Simulation summary

an O vacancy with added H near the interface of amorphous HfO2 on monolayer WS2, 1.1 Å into the amorphous HfO2 from interface 1 / r2SCAN+rVV10 (remark: one site in one model; one charge is only metastable; the passivant doesn't stay bonded at the defect; the same calculation in HSE06 missed its lab check) / transition level above valence band of monolayer WS2 (+2/+1): -0.17 eV